Computed values

Compound, Space group, Theory, Result
CdCu2SiTe2Se2, C2, r2SCAN with spin-orbit coupling, spin-orbit split-off energy ΔSO (r2SCAN) 0.297 eV; VB-edge spin splitting Δv from r2SCAN 6 meV; linear spin-splitting coefficient at the valence band maximum (r2SCAN) 0.46 eV Å; Rashba-like share of the spin pattern at the top of the valence band (r2SCAN meta-GGA) 54 %; fraction of the valence-band-edge spin texture along a single axis (r2SCAN) 99 %
zinc-blende CdS, F-43m, r2SCAN with spin-orbit coupling, spin-orbit split-off energy ΔSO (r2SCAN) 0.038 eV; VB-edge spin splitting Δv from r2SCAN 0.000 meV; conduction-band-edge spin splitting calculated with r²SCAN 0.000 meV; r²SCAN linear spin-splitting constant α_CBM 0.00 eV Å; Rashba contribution to the spin texture at the conduction band edge (r2SCAN) 0.00 %